r2SCAN with independent particles and HSE06's gap gives CsB3Se5 (space group P21/c) (gap: HSE06, wavelength: 589, thickness: 500) a spread of the absorption onset energy E_onset between polarisations of 0.21 eV, an optical absorption coefficient α at 589 nm of 0.00 per μm, a photovoltaic efficiency limit for an absorber thickness of 500 nm of 1.5 %, an independent-particle electronic dielectric constant of 5.28 and an Abbe number of 17.5.